First-principles data

## low quartz (silicon dioxide), As_Si-Ga_Si, charge -1, spin 1/2, about C1 symmetry, nucleus: O with 1 Si at 1.62 Å and 1 As at 1.75 Å, 1.75 Å from the atom with the most spin
HSE06 hybrid DFT results
remark: this charge is never the stable one
¹⁷O isotropic hyperfine coupling constant: -39.1 MHz
electron–nuclear dipolar coupling constant T for ¹⁷O (A∥ = A_iso + 2T): -7.07 MHz
¹⁷O quadrupolar coupling constant CQ: -7.71 MHz
asymmetry parameter η: 0.26
spin density integrated over the atom's Voronoi cell: 0.039 electrons
Ns↑ − Ns↓ in the atom's PAW sphere: 0.004 electrons

## α-Al2O3 [R-3c], interstitial Ni, charge -1, spin 1/2, about C1 symmetry, nucleus: O with 4 Al at 1.79 to 2.15 Å, 2.72 Å from the atom with the most spin
HSE06 hybrid DFT results
remark: this charge is never the stable one
¹⁷O isotropic hyperfine coupling constant: -81.7 MHz
electron–nuclear dipolar coupling constant T for ¹⁷O (A∥ = A_iso + 2T): -3.56 MHz
¹⁷O quadrupolar coupling constant CQ: 1.59 MHz
asymmetry parameter η: 0.22
spin density integrated over the atom's Voronoi cell: 0.031 electrons
Ns↑ − Ns↓ in the atom's PAW sphere: 0.008 electrons

## monoclinic hafnia, Mg_Hf-Sn_Hf, charge -1, spin 1/2, about C1 symmetry, nucleus: O with 1 Sn at 2.04 Å and 2 Hf at 2.07 to 2.18 Å, 2.72 Å from the atom with the most spin
HSE06 hybrid DFT results
remark: this charge is never the stable one
¹⁷O isotropic hyperfine coupling constant: -7.77 MHz
electron–nuclear dipolar coupling constant T for ¹⁷O (A∥ = A_iso + 2T): -7.06 MHz
¹⁷O quadrupolar coupling constant CQ: -4.05 MHz
asymmetry parameter η: 0.56
spin density integrated over the atom's Voronoi cell: 0.037 electrons
Ns↑ − Ns↓ in the atom's PAW sphere: 0.001 electrons

## ZrSiO4 [I41/amd], F on O's site next to interstitial H, charge -1, spin 1/2, about C1 symmetry, nucleus: O with 1 Si at 1.61 Å and 2 Zr at 2.19 Å, 2.19 Å from the atom with the most spin, the lower in isotropic coupling's size of 2 such
HSE06 hybrid DFT results
¹⁷O isotropic hyperfine coupling constant: 1.90 MHz
electron–nuclear dipolar coupling constant T for ¹⁷O (A∥ = A_iso + 2T): -1.88 MHz
spin density integrated over the atom's Voronoi cell: 0.037 electrons
p-orbital spin population in the atom's PAW sphere: 0.002 electrons

## hexagonal lanthana [P-3m1, no. 164], Hf_La-O_i, charge 0, spin 1/2, about Cs symmetry, nucleus: O with 1 O at 2.13 Å and 5 La at 2.42 to 2.97 Å, with the most spin
DD-PBE0 on HSE06 geometries results
remark: this charge is never the stable one
¹⁷O isotropic hyperfine coupling constant: -98.3 MHz
electron–nuclear dipolar coupling constant T for ¹⁷O (A∥ = A_iso + 2T): -76.2 MHz
¹⁷O quadrupolar coupling constant CQ: -7.77 MHz
spin density integrated over the atom's Voronoi cell: 0.491 electrons

## rutile germania, F_O-V_O, charge 0, spin 1/2, about C2v symmetry, nucleus: O with 3 Ge at 1.87 to 1.92 Å, 3.48 Å from the atom with the most spin, mean of 4 alike
PBEsol on HSE06 geometries results
¹⁷O isotropic hyperfine coupling constant: -4.05 MHz
electron–nuclear dipolar coupling constant T for ¹⁷O (A∥ = A_iso + 2T): -0.22 MHz
¹⁷O quadrupolar coupling constant CQ: 7.75 MHz
spin density integrated over the atom's Voronoi cell: 0.001 electrons

## m-zirconium dioxide, Ti_Zr-Y_Zr, charge 0, spin 1/2, about C1 symmetry, nucleus: O with 3 Zr at 2.18 to 2.22 Å and 1 O at 2.33 Å, with the most spin
r2SCAN on HSE06 geometries results
remark: a lower, rearranged state exists; in a test radical the isotropic part was over 25% off the all-electron value
¹⁷O isotropic hyperfine coupling constant: -88.0 MHz
electron–nuclear dipolar coupling constant T for ¹⁷O (A∥ = A_iso + 2T): -102 MHz

## beta-Ga2O3 [C2/m], Be on Ga's site next to Sn on Ga's site, charge +1, spin 1/2, on the Ga site with 4 O at a mean 1.84 Å and the Ga site with 6 O at a mean 2.00 Å, about Cs symmetry, nucleus: O with 1 Be at 1.95 Å and 2 Ga at 2.10 Å, with the most spin
HSE06 hybrid DFT results
¹⁷O isotropic hyperfine coupling constant: -51.2 MHz
electron–nuclear dipolar coupling constant T for ¹⁷O (A∥ = A_iso + 2T): -133 MHz
¹⁷O quadrupolar coupling constant CQ: -14.3 MHz
asymmetry parameter η: 0.05
spin density integrated over the atom's Voronoi cell: 0.917 electrons
Ns↑ − Ns↓ in the atom's PAW sphere: 0.013 electrons

## HZO [Pc, no. 7], Ga_Hf-N_O, polar orthorhombic phase, Hf and Zr in alternate (001) planes, charge +1, spin 1/2, on the O site with 2 Hf and 1 Zr at a mean 2.11 Å, about C1 symmetry, nucleus: O with 1 Hf at 2.11 Å, 2 Zr at 2.11 to 2.23 Å and 1 Ga at 2.15 Å, 2.97 Å from the atom with the most spin
HSE06 hybrid DFT results
¹⁷O isotropic hyperfine coupling constant: -2.29 MHz
electron–nuclear dipolar coupling constant T for ¹⁷O (A∥ = A_iso + 2T): -1.12 MHz
¹⁷O quadrupolar coupling constant CQ: -1.59 MHz
asymmetry parameter η: 0.34
spin density integrated over the atom's Voronoi cell: 0.005 electrons
p-orbital spin population in the atom's PAW sphere: 0.004 electrons

## rock-salt magnesia, B_Mg-Ti_Mg, charge +2, spin 1/2, about C1 symmetry, nucleus: O with 1 Ti at 1.97 Å and 4 Mg at 2.03 to 2.12 Å, 1.97 Å from the atom with the most spin
HSE06 hybrid DFT results
¹⁷O isotropic hyperfine coupling constant: 3.10 MHz
electron–nuclear dipolar coupling constant T for ¹⁷O (A∥ = A_iso + 2T): -0.94 MHz
¹⁷O quadrupolar coupling constant CQ: 1.10 MHz
asymmetry parameter η: 0.27
spin density integrated over the atom's Voronoi cell: 0.000 electrons
p-orbital spin population in the atom's PAW sphere: -0.008 electrons

## rutile SnO2 [P42/mnm], vanadium (V, which isn't a vacancy) on Sn's site, charge 0, spin 1/2, about D2h symmetry, nucleus: O with 1 V at 1.95 Å and 2 Sn at 2.10 Å, 1.95 Å from the atom with the most spin, mean of 2 alike
HSE06 hybrid DFT results
¹⁷O isotropic hyperfine coupling constant: 4.34 MHz
electron–nuclear dipolar coupling constant T for ¹⁷O (A∥ = A_iso + 2T): 0.91 MHz
¹⁷O quadrupolar coupling constant CQ: 5.36 MHz
asymmetry parameter η: 0.04
spin density integrated over the atom's Voronoi cell: -0.020 electrons
Ns↑ − Ns↓ in the atom's PAW sphere: -0.001 electrons

## h-boron nitride [P63/mmc, no. 194], O_N-O_N, at the measured lattice, charge +1, spin 1/2, about Cs symmetry, nucleus: O with 3 B at 1.45 to 1.56 Å, part of the defect, 1.56 Å from the atom with the most spin, mean of 2 alike
HSE06 hybrid DFT results
¹⁷O isotropic hyperfine coupling constant: -66.7 MHz
electron–nuclear dipolar coupling constant T for ¹⁷O (A∥ = A_iso + 2T): -6.68 MHz
¹⁷O quadrupolar coupling constant CQ: 5.71 MHz
asymmetry parameter η: 0.19
spin density integrated over the atom's Voronoi cell: 0.053 electrons
Ns↑ − Ns↓ in the atom's PAW sphere: 0.007 electrons

## bixbyite indium(III) oxide [Ia-3, no. 206], Te_O center, charge +1, spin 1/2, about C1 symmetry, nucleus: O with 4 In at 2.17 to 2.26 Å, 3.51 Å from the atom with the most spin
HSE06 hybrid DFT results
remark: this charge is never the stable one
¹⁷O isotropic hyperfine coupling constant: -32.4 MHz
electron–nuclear dipolar coupling constant T for ¹⁷O (A∥ = A_iso + 2T): -5.70 MHz
¹⁷O quadrupolar coupling constant CQ: 2.24 MHz
asymmetry parameter η: 0.27
spin density integrated over the atom's Voronoi cell: 0.040 electrons
Ns↑ − Ns↓ in the atom's PAW sphere: 0.004 electrons

## cubic yttria [Ia-3, no. 206], N_O-V_Y, charge -3, spin 1/2, on the Y site with 6 O at a mean 2.28 Å, about C1 symmetry, nucleus: O with 4 Y at 2.23 to 2.43 Å, 2.87 Å from the atom with the most spin
DD-PBE0 on HSE06 geometries results
¹⁷O isotropic hyperfine coupling constant: -4.15 MHz
electron–nuclear dipolar coupling constant T for ¹⁷O (A∥ = A_iso + 2T): -2.73 MHz
¹⁷O quadrupolar coupling constant CQ: 0.68 MHz
spin density integrated over the atom's Voronoi cell: 0.016 electrons

## HfSiO4 [I41/amd], Cu on Hf's site, charge -1, spin 1, about C2v symmetry, nucleus: O with 1 Si at 1.62 Å, 1 Cu at 2.18 Å and 1 Hf at 2.19 Å, 2.18 Å from the atom with the most spin, mean of 2 alike
PBEsol on HSE06 geometries results
¹⁷O isotropic hyperfine coupling constant: -25.5 MHz
electron–nuclear dipolar coupling constant T for ¹⁷O (A∥ = A_iso + 2T): -6.54 MHz
¹⁷O quadrupolar coupling constant CQ: 3.67 MHz
spin density integrated over the atom's Voronoi cell: 0.083 electrons